Simulation summary

Formula  Case  Functional  Remark  Result
clean TiN(100) surface  reaction CCTBA → Co2(CO)5(C6H10)* + CO* (CCTBA = dicobalt hexacarbonyl tert-butylacetylene) at a full inhibitor layer of butanethiol (bound by BuSH → C4H9S* + ½ H2; 5.6 per nm²), lateral cell area 1.78 nm², under 10 Pa of gas  transition-state theory on r2SCAN+rVV10  not checked against measurements; from a constrained structure, not a true saddle; its electronic state is in doubt; the reference layer relaxed to a lower form; with estimated vibrations  log10 of the pre-exponential factor for the reaction from the adsorbed state in s⁻¹ at 250 °C 12.9; log10[k(250 °C)/s⁻¹] for the adsorbed precursor state reacting -50.4
amorphous HfO2 surface bearing 6.7 OH groups per nm²  trimethylgallium adsorbed on a full inhibitor layer of butanethiol (bound by BuSH + OH* → C4H9S* + H2O; 3.3 per nm²), less one molecule per cell,, simulation cell cross-section 1.19 nm²  transition-state theory on r2SCAN+rVV10  not checked against measurements; one patch of a glass that a learned potential made; with estimated vibrations  Arrhenius Ea for molecular desorption at 250 °C 0.97 eV; log10 of the prefactor of molecular desorption in s⁻¹ at 250 °C 19.1; log10 of the first-order rate constant for molecular desorption in s⁻¹ at 150 °C 7.6; log10 of the first-order rate constant for molecular desorption in s⁻¹ at 250 °C 9.8; log10 of the first-order rate constant for molecular desorption in s⁻¹ at 350 °C 11.3
methyl-functionalized amorphous SiO2 (model of SiOCH) with 2.8 Si-CH3/nm² and 1.4 OH/nm²  reaction O-H* + CCTBA → O-Co2(CO)6(C6H10·H)* (CCTBA = dicobalt hexacarbonyl tert-butylacetylene), lateral cell area 1.45 nm², under 10 Pa of gas  transition-state theory on ωB97M-V//r2SCAN+rVV10  r2SCAN+rVV10 missed its lab check on sticking probabilities; a lower path may exist; its electronic state is in doubt; one patch of a glass that a learned potential made; the product can fall back, so it assumes a further step that takes 1 s; the slab may have a lower form; with estimated vibrations  log10 of the net rate per site in s⁻¹ at 150 °C, ignoring competing reactions -24.3; log10 of the net rate per site in s⁻¹ at 250 °C, ignoring competing reactions -20.3; log10 of the net rate per site in s⁻¹ at 350 °C, ignoring competing reactions -17.7; log10 of the net rate per site in s⁻¹ at 450 °C, ignoring competing reactions -17.1
W(110) (clean surface)  reaction MoCl5 → MoCl5* (between the inhibitors) at a full inhibitor layer of butanethiol (bound by BuSH → C4H9S* + ½ H2; 6.1 per nm²), less one molecule per cell,, simulation cell cross-section 1.48 nm²  optB88-vdW//r2SCAN+rVV10  not checked against measurements; the inhibitors move aside, over an unknown barrier; the reference layer relaxed to a lower form; the top may be a constrained point on the way into the layer  TS energy relative to separated reactants -1.36 eV
Cu(111) (clean surface)  reaction [C2H4S2]H* + Ru(EtCp)2 → [C2H4S2]Ru(EtCp)* + EtCpH (Ru(EtCp)2 = bis(ethylcyclopentadienyl)ruthenium) at a full inhibitor layer of 1,2-ethanedithiol (bound by ethanedithiol → C2H5S2* + ½ H2; 6.1 per nm²), lateral cell area 1.48 nm², under 10 Pa of gas  transition-state theory on r2SCAN+rVV10  not checked against measurements; with estimated vibrations  log10 of the net rate per site in s⁻¹ at 150 °C, ignoring competing reactions -11.2; log10 of the net rate per site in s⁻¹ at 250 °C, ignoring competing reactions -9.2; log10 of the net rate per site in s⁻¹ at 350 °C, ignoring competing reactions -7.7
Ru(0001) (clean surface)  reaction MoO2(acac)2 → MoO(acac)2* + O* (MoO2(acac)2 = bis(acetylacetonato)dioxomolybdenum), lateral cell area 1.57 nm², under 10 Pa of gas  transition-state theory on r2SCAN+rVV10  this method missed its lab check on sticking probabilities; a bond of the adsorbed molecule is much longer than in the gas; an unconfirmed saddle; with estimated vibrations  log10 of the pre-exponential factor for the reaction from the adsorbed state in s⁻¹ at 250 °C 13.7; log10[k(250 °C)/s⁻¹] for the adsorbed precursor state reacting 12.1